Computed values

[r2SCAN] rhombohedral CoCrTe6 (space group R-3): ⟨V_Bader⟩(Co) = 12.2 Å^3, ⟨V_Bader⟩(Cr) = 13.3 Å^3, ⟨V_Bader⟩(Te) = 29.7 Å^3